Calculated properties

Q: What does r2SCAN+rVV10 give for C5H6O6U [P21/c, #14]?
A: The enthalpy of formation is -1.15 eV per atom.

Task: estimate the r²SCAN result for Ca2NiIrN2 [P42/mnm, #136].
Answer: electronic density of states N(E_F) with SO coupling 0.40 per eV per atom and E_coh with spin-orbit coupling 4.89 eV per atom

Task: estimate the r²SCAN result for ErZnAl [P63/mmc, #194].
Answer: Fermi-level DOS projected onto Er 5d orbitals (per eV per Er atom) 1.20, Fermi-level DOS projected onto Zn 3d orbitals (per eV per Zn atom) 0.027 and Fermi-level DOS projected onto Al 3p orbitals (per eV per Al atom) 0.42

Q: What does r²SCAN give for CuAuTeSe3 [P21/m, #11]?
A: The C44 is 23.4 GPa, the C55 is 21.5 GPa, the C66 is 24.7 GPa, the C15 is 1.6 GPa, the C25 is 5.3 GPa and the C35 is 11.9 GPa.